Computed values

HSE06 run on Hf2Ga2Al (space group P4/mbm), Ti substituting for Hf, 1 in 16 finished: substitution energy = 0.4 eV
PBEsol run on quaternary Heusler CrFeCoGa (space group F-43m), Ni substituting for Cr, 1 in 8 finished: substitution energy = 0.2 eV
PBEsol run on KCuCl2 (space group R-3m), (11-20) surface, 9.7 Å slab finished: avg. NN distance rNN = 2.318 angstrom, slab thickness d between the centres of the outermost atoms = 7.352 angstrom, shortest interatomic distance = 2.073 angstrom
PET-MAD-S 1.6 (machine-learned potential) run on Sr2MgPd3Ge4 (space group C222), La-on-Sr substitution (LaSr), substitution level 1/6 finished: substitution energy = -0.9 eV
PBE0-1/3 run on Al2BiSbO8 (space group Cmmm) finished: calculated HOMO-LUMO energy gap ΔEHL = 3.667 eV
PBEsol run on In6AlGaAs2Sb6 (space group Cm) finished: alloy formation enthalpy from the R3m parent compounds In3GaAsSb3 and In3AlAsSb3 = 0.504 meV/atom
r2SCAN+D3(BJ) run on W2STe3 (space group Pm) finished: V/N = 25 Å3/atom
vdW-DF-cx run on Zr2CoGa3 (space group P63/mmc) (remark: doubtful: it includes the strain energy of another functional's geometry) finished: formation energy per atom = -0.5 eV atom⁻¹
rVV10 run on CrGe2F6 (space group P-1), sheet, 1 layer finished: net magnetization = 0.4 μB per atom
r2SCAN run on BaRh2Sb (space group R-3m), (11-20) surface, 6.7 Å slab finished: avg. NN distance rNN = 2.741 angstrom, slab thickness d between the centres of the outermost atoms = 4.657 angstrom, shortest interatomic distance = 2.550 angstrom
HSE06 run on AgCoF4 (space group Cmmm), Zn-on-Co substitution (ZnCo), substitution level 1/4 (remark: not the ground state) finished: calculated HOMO-LUMO energy gap ΔEHL = 0.535 eV, total spin magnetic moment of the cell = 11 μ_B, highest spin magnetic moment among all atomic sites = 3.253 μ_B
N12 run on In7GaSe8 (space group Cm), 2D sheet, 2-layer finished: hole effective mass (harmonic mean over directions) = 2.577 m₀